formula, symmetry, case, functional, remark, result
gas-phase dissociation GeH3(vinyl)⁺ → GeH2(vinyl)⁺ + H, -, -, ωB97M-V//ωB97X-D3(BJ), not checked against measurements, energy of dissociation at 0 K 1.02 eV
α-gallium mononitride, -, "P replacing Ga, charge +2, C3v symmetry, local vibrational mode: the highest of 5, 2-fold degenerate", PBEsol at r2SCAN's lattice, -, harm. freq. 785 cm-1
Pd3Bi2S2, I213, r2SCAN structure, LAK + Boltzmann transport with a constant relaxation time, the same calculation in r2SCAN missed its lab check on Hall coefficients for a constant mean free path, "ordinary RH (295 K, B → 0) 9.07 ×10⁻¹⁰ m³/C"
a-HfO2 slab with 6.7 surface OH per nm², -, "reaction [C4H10N]* + HfCl4 → Cl* + [C4H10N]HfCl3 at a full inhibitor layer of butylamine (bound by BuNH2 + OH* → C4H10N* + H2O; 4.2 per nm²), less one molecule per cell,, slab cell with a surface area of 1.19 nm²", ωB97M-V//r2SCAN+rVV10, not checked against measurements; in the adsorbed product the ligand only bridges to the surface; one patch of a glass that a learned potential made, "reaction energy before product desorption, relative to the separated reactants -1.65 eV"
the aqueous cleavage of the Ge-Ge bond of GeH2F-GeH3 (a cluster model of germanium) by HF2⁻, -, "3 further explicit waters, etchant at 1 mol/L, associative path", r2SCAN-D4/SMD//B3LYP-D4, this method missed its lab check; ωB97M-V's barriers for Ge and SiGe are far above those from measured etch rates, Gibbs energy of activation at 25 °C taken as the largest increase from the reactants or any preceding minimum 124.4 kJ/mol; log10 of the pseudo-first-order Eyring rate constant per bond in s⁻¹ at 25 °C and 1 mol/L etchant -9.0
Ga2O3 in the amorphous state, -, "Ga atom (neighbours O at 1.82, 1.85, 1.90, 1.92 and 2.25 Å; nearest metal Ga at 2.82 Å; 4.59 Å from the defect) at an O vacancy (charge +1; the missing O was bonded to 3 Ga; nearest metals Ga at 1.9 Å, Ga at 2.2 Å, Ga at 2.6 Å, Ga at 2.7 Å and Ga at 2.9 Å)", r2SCAN, a learned potential made the glass; this form is never the stable one in HSE06, s-channel spin population in the atom's projector augmented-wave sphere 0.007 electrons; p component of the local spin magnetization in the PAW sphere 0.006 electrons; net spin of d character in the atom's projector augmented-wave sphere 0.001 electrons
gaseous Pt(CO)3⁺, -, "doublet, cation of: tricarbonylplatinum", ωB97X-D3(BJ), -, zero-point vibrational energy 0.644 eV; lowest harmonic vibrational wavenumber 65 cm-1; highest harmonic frequency 2329 cm-1
low-density non-crystalline InGaZnO4 (mass density 5.24 g/cm³), -, "Ga atom (bonded to 4 O; 3.96 Å from the defect) at interstitial H (charge -1; as H on metal; nearest metals In at 1.7 Å, Ga at 2.7 Å, Zn at 3.0 Å, Zn at 3.3 Å and Ga at 3.5 Å)", LAK on r2SCAN geometries, such values missed their lab check; a learned potential made the glass; usually not the lowest form at this charge, nuclear quadrupole coupling constant C_Q of ⁷¹Ga 17.1 MHz
single Cl-for-O substitution in an amorphous oxide with cation composition In:Ga:Zn = 2:1:2, -, -, r2SCAN, "a learned potential made the glass; not checked against measurements; some of its traps are shallow in r2SCAN, and may ionise in a larger cell", "transition energy E(+1/-1), standard deviation over sites 0.51 eV"
"Cu_4 cluster on OH/H-terminated Si(100)-(2×1) (one OH and one H per dimer, all OH on the same side of the dimer row)", -, "adsorption only, no surface reaction", PBEsol, the same calculation in r2SCAN+rVV10 missed its lab check; an atom lies within the surface; may include a change of the surface itself; rests on an intact structure that is metastable against reacting with the surface; the flat form isn't level, energy of the heaped or upright form less the flat-lying form -0.10 eV
O vacancy with added H near the amorphous SiO2/amorphous InGaZnO4 interface, -, 6.3 Å into the a-InGaZnO4 from interface 2, HSE06, one site in one model; the passivant doesn't stay bonded at the defect, "total spin moment in charge state +3 0.00 μB; d(H–O), shortest bond of the H atom, q = +3 0.963 Å; partial charge of the hydrogen atom from intrinsic atomic orbitals, charge state +3 0.38 e"
"In-Ga-Zn oxide (amorphous, 4:1:1 metal atomic ratio)", -, "In atom (neighbours O at 2.05, 2.12, 2.15, 2.15 and 2.19 Å; nearest metal In at 3.03 Å), defect-free, melt-quenched sample 4", LAK ΔSCF on r2SCAN geometries, not checked against measurements; a learned potential made the glass, In 3d XPS binding energy shift vs. the mean over In atoms in the defect-free film 0.07 eV
"Si(001)-2×1 surface with a single subsurface Ga atom beneath the reactive site, otherwise clean", -, "reaction H* + H* → H2(g) (recombinative desorption) at neighbouring atoms of two dimers in one row (Si-H and Si-H), lateral cell area of 2.36 nm²", rev-vdW-DF2//r2SCAN+rVV10, r2SCAN+rVV10 missed its lab check on barriers; a bare dimer is flat rather than buckled in some state, activation barrier 1.91 eV; reverse activation energy from the adsorbed products 0.02 eV
isolated Mo adatom at a close-packed step edge of Cu(100), -, -, transition-state theory on r2SCAN+rVV10, "this method missed its lab check on barriers; the adatom is metastable, as it's lower once it enters or rearranges the surface", Γ_hop per path on the terrace at 25 °C 120000 s⁻¹; Γ_hop per path on the terrace at 100 °C 3.5e+06 s⁻¹; Γ_hop per path on the terrace at 250 °C 1.7e+08 s⁻¹; Γ_hop per path on the terrace at 400 °C 1.5e+09 s⁻¹
gaseous SiClBr2I⁺, -, "doublet, cation of: dibromochloroiodosilane", ωB97X-D3(BJ), -, d(Si–Cl) 1.977 Å; shortest Si–Br bond length (central atom to ligand) 2.128 Å; center-to-ligand d_max(Si–Br) 2.204 Å; d(Si–I) 2.471 Å; angle between two Si–Br bonds 115 degrees; smallest ∠(Br–Si–Cl) 114 degrees
Cu atom inserted into amorphous Hf2Si2O5N2, -, "charge state +1, averaged over the lowest-energy site in each cell", r2SCAN, a learned potential made the glass, Bader charge of Cu 0.60 e; total magnetisation 0 μB
pre-reaction complex of the gas-phase protolysis AlH(CH3)2 + CH3OH → AlH(CH3O)(CH3) + CH4, -, spin singlet, PBE0-D3(BJ)//ωB97X-D3(BJ), not checked against measurements, relative enthalpy ΔH at 298 K (isolated reactants taken as zero) -80.7 kJ/mol
"In-Ga-Zn oxide (amorphous, 1:3:2 metal atomic ratio)", -, "O atom (bonded to 2 In, 1 Ga and 1 Zn at 1.91 to 2.25 Å), defect-free, melt-quenched sample 5", HSE06 on r2SCAN geometries, such values missed their lab check; a learned potential made the glass, C_Q (e²qQ/h) of ¹⁷O -2.86 MHz
β-trisilicon tetranitride, P6_3/m, "B replacing Si next to C replacing Si, charge +1, Cs symmetry, atom: the defect's C, with 3 N as neighbours", r2SCAN, further local modes may be missing, Einstein frequency along the stiffest axis (all other atoms fixed) 1092 cm-1; second-highest vibrational wavenumber from the single-atom partial Hessian (all other atoms frozen) 1037 cm-1; lowest principal Einstein frequency of the atom with the rest of the lattice held fixed 677 cm-1
MoCp(CO)2(NO) adsorbed on Mo(110), -, -, rev-vdW-DF2, "this method missed its lab check on binding energies; some starts fell apart, so it may be short-lived", "adsorption Gibbs free energy ΔG_ads(T, p) at T = 200 °C and p = 10 Pa, harmonic approximation -4.55 eV; adsorption Gibbs free energy ΔG_ads(T, p) at T = 300 °C and p = 10 Pa, harmonic approximation -4.21 eV; adsorption Gibbs free energy ΔG_ads(T, p) at T = 400 °C and p = 10 Pa, harmonic approximation -3.87 eV"
gaseous ZrH2Cl, -, name: chlorodihydridozirconium, ωB97M-V without VV10//ωB97X-D3(BJ), a structure keeps a stray imaginary mode, electric dipole moment 0.65 D
gas-phase reaction SeFCl → SeCl + F, -, -, a collision-limit estimate on PBE0-D3(BJ), not checked against measurements, upper limit of log10 k∞ (k∞ in s⁻¹) at 200 °C -19.3; upper limit of log10 k∞ (k∞ in s⁻¹) at 300 °C -13.2; upper limit of log10 k∞ (k∞ in s⁻¹) at 400 °C -8.9
titanium monoaluminide, P4/mmm, "N hopping between interstitial positions, at the energy maximum along the (001) in-plane migration path, 2 Al and 2 Ti around N", r2SCAN, "run without spin, though r2SCAN would give the crystal moments", shortest nitrogen-aluminum distance 1.85 Å; shortest nitrogen-titanium distance 2.03 Å; N offset from the nearest ideal Al position 1.55 Å; site-to-site distance d for the N jump 1.40 Å
amorphous Ga-Zn mixed oxide with a molar Ga-to-Zn ratio of 1:2, -, "Ga atom (bonded to 4 O at 1.81 to 1.92 Å) (the lower in coupling of 2 such), defect-free, melt-quenched sample 1", LAK on r2SCAN geometries, "such values missed their lab check; a learned potential made the glass; the sign means little, as η is near 1", nuclear quadrupole coupling constant C_Q of ⁷¹Ga -25.3 MHz
a-SiO2 slab with 4.1 surface OH per nm², -, "reaction O-H* + Zr(NMe2)4 → O-Zr(NMe2)3* + HNMe2 (Zr(NMe2)4 = tetrakis(dimethylamido)zirconium) at a full inhibitor layer of acetic acid (bound by AcOH + OH* → C2H3O2* + H2O; 3.4 per nm²), lateral cell area 1.45 nm², under 10 Pa of gas", transition-state theory on rev-vdW-DF2//r2SCAN+rVV10, "not checked against measurements; from a constrained structure, not a true saddle; one patch of a glass that a learned potential made; the slab has a lower form; with estimated vibrations", log10 of the rate constant from the adsorbed state in s⁻¹ at 250 °C 2.6
cyclo[CH(O)CHCHCHCHCH]* → C6H6* + O* on Ir(111), -, -, optB88-vdW//rev-vdW-DF2, not checked against measurements, "surface reaction energy ΔE, each adsorbate in its own cell -0.48 eV"
SiO2/Si(001), -, O atom (bonded to 2 Si at 1.63 to 1.65 Å with an angle of 136°; 2.8 Å from the defect's centre; 1.9 Å into the amorphous SiO2 from the interface) at a Si dangling bond (backed by three O) with added SH (charge 0; 3.3 Å into the amorphous SiO2 from the interface) in a stack, HSE06 ΔSCF, atoms' shifts narrowly missed their lab check; one small model of the interface, O 1s CLS vs. the same atom with the defect absent 0.19 eV
isolated Ru adatom at the A-type step (square microfacet) of Ni(111), -, -, r2SCAN+rVV10, this method missed its lab check on barriers, "upper-terrace diffusion barrier (hopping) 0.058 eV; hop barrier for an adatom attached at the step's foot, moving along the step 0.419 eV; downhill hopping barrier across the step, from the upper edge 0.750 eV; excess energy of the hop-down transition state over the terrace-hop transition state 0.778 eV; Ea for step descent by exchange (initial state at the upper step edge) 0.180 eV; ΔEES for the exchange mechanism, ETS(descent) − ETS(terrace) 0.209 eV"
bare wurtzite ZnO(10-10), -, -, HSE06 ΔSCF on r2SCAN+rVV10 geometries, -, "O 1s core-level binding energy of an interior atom about 5 Å below the surface (relative to vacuum, calibrated against one experimental peak) 535.37 eV"
aluminium, Fm-3m, "suspended (110)-oriented film, 1.13 nm in thickness,, thickness of 8 atomic planes", PBEsol on rescaled r2SCAN geometries, not checked against measurements, excess energy with respect to bulk at 0 K 0.203 eV atom⁻¹; effective surface energy γ_eff at 0 K (excess energy per nominal area) 1.14 J/m²
isolated neutral H–Nb diatomic system, -, "state: lowest found, energy reference: free atoms", scalar-relativistic LDA, not checked against measurements, interaction energy ΔE_int at 0.05 Å 7833.0 eV; interaction energy ΔE_int at 0.07 Å 4904.5 eV; interaction energy ΔE_int at 0.1 Å 2873.8 eV; interaction energy ΔE_int at 0.125 Å 1996.4 eV; interaction energy ΔE_int at 0.15 Å 1449.4 eV; interaction energy ΔE_int at 0.2 Å 841.9 eV
amorphous In-Zn oxide (In:Zn = 1:2), -, "O atom (bonded to 3 In and 1 Zn; 3.84 Å from the defect) at interstitial H (charge +1; as a hydroxyl; nearest metals Zn at 2.5 Å, In at 2.5 Å, In at 2.7 Å, In at 2.7 Å and In at 2.8 Å)", r2SCAN, such values missed their lab check; a learned potential made the glass, C_Q (e²qQ/h) of ¹⁷O 1.61 MHz; EFG asymmetry parameter η 0.21